Computed values

[r2SCAN] TaNb3Ni8 in P3m1, +0.5% biaxial strain in the (10-10) plane: average volume per atom = 12.7 Å3/atom
[PET-OMat-S (machine-learned potential)] Ca4Bi2O in I4/mmm, tetragonal, +4.5% biaxial strain parallel to (100): E_strained − E_unstrained = 27.80 meV per atom, mean in-plane stress σ∥ (positive = tensile) = 3.401 GPa
[r2SCAN] YAgCuGa in F-43m, cubic: average volume per atom = 18.0 Å3/atom
[r2SCAN] MnFe3Ni12 in P4/mmm, tetragonal: bulk elastic modulus = 207 GPa
[PBEsol] InTaNi2 in P4/mmm, tetragonal (remark: without LO-TO splitting): highest optical phonon frequency at Γ = 212 cm^-1
[rev-vdW-DF2] Al2SnSi3O11 in P1, triclinic: mh* (harmonic average over directions) = 3.741 m0
[SevenNet-l3i5 (machine-learned potential)] Ba2PbGeO6 in P4/mmm, tetragonal: formation enthalpy = -1.88 eV atom⁻¹
[PBEsol] LaPtSbO6 in P312, trigonal, -2.4% biaxial strain in (10-10), no Poisson relaxation: E_strained − E_unstrained = 16.40 meV per atom, mean in-plane stress σ∥ (positive = tensile) = -8.228 GPa
[B3LYP] Ag2CdSiS2Se2 in C2, monoclinic, [010] axis strained uniaxially by -0.8%: computed band-gap energy = 2.04 eV
[HSE06] Sr3Al3Si2SbO14 in P321, -1.5% biaxial strain in the (0001) plane: lattice strain Δd/d0 of the (0001) planes = 1.087 %
[r2SCAN] Lu4CO3 in Cmmm, -3% biaxial strain in the (001) plane: unit-cell parameter a = 6.506 angstrom, b lattice parameter = 9.189 angstrom, unit-cell parameter c = 3.424 angstrom, mass density = 12.33 g/cm^3, average nearest-neighbor distance ⟨dNN⟩ = 2.292 angstrom, minimum first-shell distance around O = 2.298 angstrom
[HSE06] BaSiO3 in P212121, at 3 GPa: computed direct gap Eg,dir = 6.670 eV
[HISS] Mn4P3 in C2/m, monoclinic: net spin moment = 1.64 μB per atom
[LDA+SOC] CeFe2Al3 in P6/mmm, hexagonal (remark: not the ground state): computed band-gap energy = 0.00 eV
[rev-vdW-DF2+SOC] Mn3CoGa4 in P4/mmm, tetragonal: density of states within about 0.2 eV of the Fermi energy = 0.471 states/eV per atom, maximum local spin moment = 2.398 Bohr magnetons, maximum absolute site-resolved orbital moment m_orb = 0.025 Bohr magnetons
[LAK] Mg3IrAu2 in P4/mmm, tetragonal (remark: doubtful: it includes the strain energy of another functional's geometry): formation enthalpy = -0.50 eV atom⁻¹